{"formula": "rhombohedral CsPbBr₃", "sg": "R3̄c", "case": "bismuth dopant on a lead site, substitution level 1/6", "xc": "r2SCAN meta-GGA", "unit-cell parameter a [angstrom]": 8.408, "unit-cell parameter c [angstrom]": 20.10, "average distance from the dopant site to its 6 nearest neighbors [angstrom]": 2.931, "volume change per atom [%]": 0.112}